Computed values

Task: estimate the LC-ωPBE-D3(BJ)/SMD//B3LYP-D4 result for the aqueous cleavage of the Si-Br bond of Si(SiH3)3-Br (a cluster model of silicon after a halogen's etch) by OH⁻ (6 further explicit waters, etchant at 1 mol/L, direct path with no adduct) (remark: this method missed its lab check).
Answer: Gibbs energy of the reactant complex relative to the separated reactants (25 °C) 28.0 kJ/mol and Gibbs energy of the product complex relative to the separated reactants (25 °C) -78.2 kJ/mol

Q: What does HSE06-D3(BJ)//r2SCAN+rVV10 give for the ligand transfer F* + AlCl(CH3)2 → Cl* + AlF(CH3)2, which hands Cl to a top Ga atom (originally bonded to 5 F; already with 1 Cl in place of as many F) on GaF3(01-12) at its fivefold site (2.01 nm² cell) (remark: not checked against measurements; other bonds change too; the ligand ends on another atom)?
A: The reaction energy (from the separated reactants to the separated products) is -0.68 eV.

Q: What does RPBE give for H diffusion along the coincidence interface of Cu(111) with C-terminated 3C-SiC(-1-1-1) (13:9 lattice match, 13.9° rotation, strains of -1.4% and -1.4% in SiC) (remark: the same calculation in r2SCAN missed its lab check; an idealized interface)?
A: The segregation energy from its most stable site in bulk Cu (negative if bound) is -0.60 eV.

Q: What does HSE06 hybrid DFT give for a substitutional Te impurity at the P site ($\mathrm{Te_{P}}$) in In$_{4}$AsP$_{3}$ [P$\bar{4}$3m, cubic] (ordered alloy) (remark: this method missed its lab check)?
A: The highest stable charge is 1 e and the lowest stable charge is 0.00 e.

Q: What does HSE06 hybrid DFT give for a complex of a substitutional B impurity at the Ga site and a Ga monovacancy ($\mathrm{B_{Ga}}$–$\mathrm{V_{Ga}}$) in zinc-blende gallium(III) arsenide [F$\bar{4}$3m, cubic] (charge 0, spin 3/2, about Cs symmetry, nucleus: Ga with 4 As at 2.44 to 2.49 Å, 2.49 Å from the atom with the most spin, mean of 2 alike) (remark: the ground state is unsure; the isotropic part lacks core polarization)?
A: The principal ⁶⁹Ga hyperfine value (smallest in size) is -14.5 MHz, the principal ⁶⁹Ga hyperfine value (middle in size) is -18.9 MHz and the principal ⁶⁹Ga hyperfine value (largest in size) is -20.0 MHz.

Q: What does LAK on r2SCAN geometries give for a Zn atom (bonded to 4 O; 2.96 Å from the defect) at an O vacancy (charge 0; the missing O was bonded to 1 Ga and 3 Zn; nearest metals Zn at 1.2 Å, Ga at 1.4 Å, Zn at 3.0 Å, Zn at 3.2 Å and Ga at 3.2 Å) in non-crystalline In–Ga–Zn oxide with [In]:[Ga]:[Zn] = 1:3:2 (remark: such values missed their lab check; a learned potential made the glass; includes a lasting rearrangement of the glass)?
A: The quadrupole coupling C_Q of ⁶⁷Zn is 38.4 MHz.

Q: What does rev-vdW-DF2 give for the reaction NH3* → NH2* + H* on Ir(111) precovered with 9.7 O per nm² (1.03 nm² cell) (remark: the barrier may be too high, as the path starts above the reactants' lowest state; the layer rearranges into a higher form than its reference, and a lower one may exist; the search may have missed a lower arrangement of the layer)?
A: The N-H distance in the transition state (breaking bond) is 1.82 Å, the magnitude of the transition state's imaginary frequency (rigid slab) is 282 cm-1, the net Bader charge on the adsorbate in the transition state is -0.06 e and the zero-point correction to the forward barrier is -0.21 eV.

Task: estimate the PBEsol ΔSCF on r2SCAN+rVV10 geometries result for a C atom (in C8H10O2Ru; bonded to 3 H and C; one of 2 alike) of the adsorbed product of the step Ru(dmbd)(CO)3 → Ru(dmbd)(CO)2* + CO (dmbd = 2,3-dimethylbutadiene) on hydroxylated monoclinic HfO$_{2}$ ($\bar{1}$11) facet with 2.3 terminal OH and 2.3 μ-OH groups per nm² (coverage = 0.76/nm2) (remark: not checked against measurements; the product may have lower forms).
Answer: core-level C 1s binding-energy shift (relative to C bonded to 3 H and C in gaseous Ru(dmbd)(CO)3) -1.20 eV

Task: estimate the r2SCAN meta-GGA result for an O atom (bonded to 2 Ga and 1 Zn; 3.74 Å from the defect) at interstitial H (charge -1; as a hydroxyl; nearest metals Ga at 2.4 Å, Zn at 2.5 Å, Ga at 2.8 Å, In at 2.8 Å and Zn at 3.0 Å) in non-crystalline In–Ga–Zn oxide with [In]:[Ga]:[Zn] = 1:4:1 (remark: such values missed their lab check; a learned potential made the glass; metals trap two of the electrons, and in HSE06 such forms are almost never as stable as charge +1).
Answer: quadrupole coupling C_Q of ¹⁷O 4.49 MHz and field-gradient asymmetry η 0.71

Task: estimate the DD-PBE0 on HSE06 geometries result for a complex of a substitutional B impurity at the Si site and a substitutional S impurity at the O site ($\mathrm{B_{Si}}$–$\mathrm{S_{O}}$) in α-quartz silicon dioxide [P3$_{2}$21, trigonal] (charge +2, spin 1/2, about C1 symmetry, nucleus: S with 1 O at 1.58 Å and 1 Si at 2.36 Å, part of the defect and with the most spin).
Answer: net spin on the atom (in its Voronoi cell) 0.746 electrons

Q: What does r2SCAN meta-GGA give for an O atom (bonded to 2 In and 2 Zn; 2.63 Å from the defect) at an O vacancy holding two H (charge 0; as two H on metals; the missing O was bonded to 2 In and 1 Zn; nearest metals Zn at 2.0 Å, In at 2.1 Å, Zn at 2.9 Å, In at 3.1 Å and Zn at 3.4 Å) in non-crystalline In–Ga–Zn oxide with [In]:[Ga]:[Zn] = 2:1:2 (remark: such values missed their lab check; a learned potential made the glass; includes a lasting rearrangement of the glass)?
A: The quadrupole coupling C_Q of ¹⁷O is 1.45 MHz and the field-gradient asymmetry η is 0.56.

Q: What does LAK on r2SCAN geometries give for a Ga atom (neighbours O at 1.82, 1.86, 1.88 and 1.92 Å; nearest metal Zn at 2.94 Å; 3.13 Å from the defect) at interstitial H (charge +1; as a hydroxyl; nearest metals Ga at 2.4 Å, Zn at 2.6 Å, Ga at 2.6 Å, Zn at 3.1 Å and Ga at 3.1 Å) in a-Ga-Zn-O (cation ratio Ga:Zn = 5:1) (remark: such values missed their lab check; a learned potential made the glass; includes a lasting rearrangement of the glass)?
A: The quadrupole coupling C_Q of ⁷¹Ga is -13.7 MHz and the field-gradient asymmetry η is 0.81.

Q: What does RPBE//rev-vdW-DF2 give for COOH* on CO-precovered Mo(321), 9.0 CO nm⁻² (slab area 1.11 × 10⁻¹⁴ cm² per cell) (remark: the same calculation in rev-vdW-DF2 missed its lab check on clean surfaces; the layer rearranges into a higher form than its reference, and a lower one may exist; the layer has a lower arrangement that the search missed; the search may have missed a lower arrangement of the layer)?
A: The formation energy (against H2O(g), CH4(g) and H2(g)) is 2.10 eV and the change in adsorption energy from the clean surface (positive if weaker) is 0.88 eV.

Task: estimate the ωB97M-V without VV10//ωB97X-D3(BJ) result for gaseous Sc(SMe)3 (name: tris(methanethiolato)scandium).
Answer: dipole moment 1.56 D

Task: estimate the r2SCAN meta-GGA result for an In atom (neighbours O at 2.14, 2.16, 2.19, 2.24 and 2.46 Å; H at 1.87 Å; nearest metal Zn at 2.97 Å; 1.87 Å from the defect) at an O vacancy holding one H (charge 0; as H on metal; the missing O was bonded to 3 In and 1 Zn; nearest metals Zn at 1.9 Å, In at 2.0 Å, In at 2.3 Å, In at 2.6 Å and Zn at 3.7 Å) in non-crystalline In–Ga–Zn oxide with [In]:[Ga]:[Zn] = 1:1:2 (remark: a learned potential made the glass; it may ionize in a larger cell; this form is never the stable one in HSE06).
Answer: net s spin on the atom (in its PAW sphere) 0.033 electrons, net p spin on the atom (in its PAW sphere) 0.027 electrons and net d spin on the atom (in its PAW sphere) 0.006 electrons

Task: estimate the TASK on r2SCAN geometries result for GaAlAs2 (P-4m2) with Te on 6.25% of the As sites (1.4×10²¹ cm⁻³) (ordered alloy, periodic array of neutral dopants, at the undoped r2SCAN lattice, no spin-orbit coupling) (remark: not checked against measurements).
Answer: dopant scattering potential for electrons (rms matrix element times cell volume, between states 1.11 Å⁻¹ apart and 0.00 eV from the band edge) 15 eV Å³

Task: estimate the PBEsol ΔSCF on r2SCAN geometries result for a complex of a substitutional As impurity at the Ge site and a substitutional As impurity at the Ge site ($\mathrm{As_{Ge}}$–$\mathrm{As_{Ge}}$) in tetragonal germania (charge 0, atom: As with 6 O at 1.94 to 2.14 Å, part of the defect) (remark: such values missed their lab check).
Answer: core-level As 3d binding-energy shift (relative to As on Ge's site at charge +1) -2.26 eV

Q: What does HISS give for an O self-interstitial ($\mathrm{O_{i}}$) in bixbyite yttria (total magnetic moment 0 μB for q = 0 and 1 μB for q = -1, metastable configuration at q = 0) (remark: a lower electronic state was found; one charge is never the lowest (negative U); from an extrapolated curve; such values missed their lab check)?
A: The relaxation energy (charge -1, from the geometry of charge 0) is 5.08 eV.

Q: What does transition-state theory with Eckart tunneling on PBE0-D3(BJ)//ωB97X-D3(BJ) give for the gas-phase reaction HfI4 + SiCl(OSiH3)3 → HfClI3 + SiI(OSiH3)3 (second reactant: a molecular model of a chloride; surface modeled: silica) (remark: not checked against measurements; another of the model's groups binds in the highest saddle, which may lie too low)?
A: The log10 of the rate constant in cm³ molecule⁻¹ s⁻¹ (100 °C, high-pressure limit) is -25.6, the log10 of the rate constant in cm³ molecule⁻¹ s⁻¹ (200 °C, high-pressure limit) is -23.7, the log10 of the rate constant in cm³ molecule⁻¹ s⁻¹ (300 °C, high-pressure limit) is -22.5 and the log10 of the rate constant in cm³ molecule⁻¹ s⁻¹ (400 °C, high-pressure limit) is -21.5.

Task: estimate the r2SCAN+rVV10 result for Be-doped layered hexagonal ZnO (8.33% of cation sites, layers held flat) (in-plane cell vectors of the wurtzite phase's (0001) plane scaled by +2% biaxial strain, one special quasi-random Zn$_{44}$Be$_{4}$O$_{48}$ cell).
Answer: volume per cation site 21.54 Å³, c/a ratio 1.460 and mean in-plane stress (positive if tensile) -9.5 GPa

Q: What does r2SCAN+rVV10 give for antipolar orthorhombic (Pbca) HfO2 with La on 12.5% of the cation sites, Si on 6.25% of the cation sites and compensating vacancies on 3.12% of the O sites (stress-free, one quasi-random Hf26La4Si2O62 cell)?
A: The effective coordination number of O is 2.9 and the mean bond length of O is 2.081 Å.

Q: What does ωB97X-D3(BJ) give for the gas-phase protolysis Pt(CH3)3Cp + CH3C(O)OH → Pt(CH3C(O)O)(CH3)2Cp + CH4?
A: The Pt-C distance (reacting bond in the first reactant) is 2.05 Å, the Pt-C Mayer bond order (reacting bond in the first reactant) is 0.94, the Hirshfeld charge on the Pt in the first reactant is 0.49 e, the H-O distance (reacting bond in the second reactant) is 0.97 Å and the H-O Mayer bond order (reacting bond in the second reactant) is 0.95.

Q: What does LAK on r2SCAN geometries give for an O atom (bonded to 1 In and 2 Ga; 2.74 Å from the defect) at an O vacancy holding one H (charge -1; as H on metal; the missing O was bonded to 1 In, 1 Ga and 1 Zn; nearest metals Ga at 1.8 Å, Zn at 2.1 Å, In at 2.6 Å, Zn at 3.0 Å and Ga at 3.2 Å) in amorphous In-Ga-Zn oxide (In:Ga:Zn = 1:2:1) (remark: such values missed their lab check; a learned potential made the glass; it may ionize in a larger cell; metals trap two of the electrons, and in HSE06 such forms are almost never as stable as charge +1)?
A: The quadrupole coupling C_Q of ¹⁷O is 5.67 MHz.

Task: estimate the TASK on r2SCAN geometries result for Ti-doped Zn$_{2}$SnO$_{4}$ (P$_{4122}$), 25% Ti_Sn, 3.1×10²¹ cm⁻³ (neutral dopants on a regular lattice, r2SCAN cell of the dopant-free crystal, SOC off) (remark: not checked against measurements).
Answer: mean energy of the second-lowest Ti d level in the conduction band (above the valence band edge) 6.10 eV, bottom of the second-lowest Ti d level in the conduction band (above the valence band edge) 5.42 eV, top of the second-lowest Ti d level in the conduction band (above the valence band edge) 6.64 eV, filling of the second-lowest Ti d level in the conduction band 0.0 % and share on Ti of the second-lowest Ti d level in the conduction band 55 %

Task: estimate the r2SCAN meta-GGA result for an added boron atom in amorphous W$_{2}$N (in one cell, at the highest saddle of the easiest endless path, with nearby atoms W 2.03, W 2.11, N 2.31, W 2.41, W 2.53 Å away, without zero-point energy) (remark: not checked against measurements; a cell of the glass isn't fully settled; the settled glass's own saddles weren't calculated, which makes the barrier unsure; for H in metallic glasses such barriers are mostly above the measured ones; a learned potential made the glass).
Answer: activation energy of permeation (per atom, from α-rhombohedral B) 1.33 eV and activation energy of diffusion 2.41 eV

Task: estimate the LC-ωPBE-D3(BJ)/SMD//B3LYP-D4 result for the breaking of the Mo-O bond in a cluster model of MoO$_{3}$, MoO$_{2}$(OH)-OMoO$_{2}$OH, on reaction with F⁻ in the aqueous phase (explicit solvation by 2 further H2O, 1 mol dm⁻³ etchant, mechanism in which the metal first coordinates the new ligand) (remark: this method missed its lab check; the metal has fewer neighbors than in many solids, so may react far more easily than its film; the metal may hold too few waters; ωB97M-V's barriers on metals are below measured ones; forms with a further bridge, which can be much lower, were left out).
Answer: Gibbs energy barrier at 25 °C (largest rise from the reactants or any minimum reached first) 41.8 kJ/mol and log10 of the Eyring rate per bond in s⁻¹ (25 °C, 1 mol/L of etchant) 5.5

Task: estimate the HSE06-D3(BJ)//r2SCAN+rVV10 result for the etch step *InF + F2(g) → *InF-F + F (on 1 P), where F is shared with In (F2 splitting its F-F bond; once the site has reacted with 1 F2) on clean InP(110) surface (periodic surface cell, 1.47 nm² in area) (remark: not checked against measurements).
Answer: adsorption energy before reaction (negative if bound) -0.01 eV and reaction energy (from the separated reactants to the product) -5.73 eV

Task: estimate the harmonic transition-state theory on rev-vdW-DF2 result for the reaction Ru(cod)(CO)3* → Ru(CO)3* + cod* on Ru(0001) precovered with 7.5 NH per nm² (1.59 nm² cell, cod: 1,5-cyclooctadiene) (remark: this method missed its lab check on clean surfaces' barriers; it may split as it lands; the layer has a lower arrangement that the search missed; only an estimate, as no saddle converged; may be too fast, as any rise to the separated fragments isn't counted).
Answer: log10 of the forward rate constant in s⁻¹ (200 °C) -7.9, log10 of the forward rate constant in s⁻¹ (300 °C) -3.7 and log10 of the forward rate constant in s⁻¹ (400 °C) -0.8

Q: What does ωB97M-V/SMD//B3LYP-D4 give for the aqueous cleavage of the Al-N bond of Al(OH)2(H2O)-NHAl(OH)2(H2O) (a cluster model of AlN) by HF2⁻ with NH4⁺ (3 further explicit waters, etchant at 1 mol/L, its parts already together, a path on which the metal first binds the new group) (remark: this method missed its lab check; the change with temperature is unreliable; the metal has fewer neighbors than in many solids, so may react far more easily than its film; the metal may hold too few waters; ωB97M-V's barriers on metals are below measured ones; forms with a further bridge, which can be much lower, were left out)?
A: The log10 of the Eyring rate per bond in s⁻¹ (80 °C, 1 mol/L of preassociated etchant) is 6.3.

Task: estimate the one-shot HSE06 on r2SCAN+rVV10 orbitals and geometries result for an unsupported (111) thin film of brookite-phase TiO$_{2}$ with 4 cation layers (indexed with a = 9.2 Å, b = 5.4 Å, c = 5.1 Å, coverage of 4 H$_{2}$O per 74 Å² on each surface) (remark: not checked against measurements; sensitive to the arrangement of H; one-shot gaps come out too wide in this compound; the k-mesh can miss a band edge).
Answer: electron affinity (mean of both faces) 3.03 eV and calculated band gap (counting any surface states) 4.41 eV

Task: estimate the HSE06 on r2SCAN geometries result for an O atom (bonded to 2 In and 2 Zn; 3.07 Å from the defect) at an O vacancy holding two H (charge +2; as one H on metal and a hydroxyl; the missing O was bonded to 3 In and 1 Zn; nearest metals Zn at 1.8 Å, In at 2.2 Å, In at 2.3 Å, In at 2.8 Å and In at 3.0 Å) in a-In-Zn-O (cation ratio In:Zn = 1:1) (remark: such values missed their lab check; a learned potential made the glass).
Answer: quadrupole coupling C_Q of ¹⁷O -3.92 MHz

Task: estimate the result of a mean-field microkinetic model on optB88-vdW//rev-vdW-DF2 (worse than guessing on published processes) for RuSi deposition on (110)-oriented, Ru/Si-terminated CsCl-type RuSi by thermal ALD with RuH$_{2}$(PF$_{3}$)$_{4}$ dosed before SiH$_{2}$I$_{2}$ (doses: 10 Pa for 2 s then 100 Pa for 10 s, with 5 s purges) (remark: this model missed its lab check; growth from the precursor alone may be false; some by-products' volatility is assumed; unlimited, CVD-like growth from an endless supply of gas, off the film's composition; the precursor alone deposits more if its residues can form a compound; not yet steady).
Answer: net Ru growth per cycle (300 °C) 0.57 atoms/nm², net Si growth per cycle (300 °C) 0.85 atoms/nm², net Ru growth per cycle (400 °C) 0.38 atoms/nm² and net Si growth per cycle (400 °C) 0.57 atoms/nm²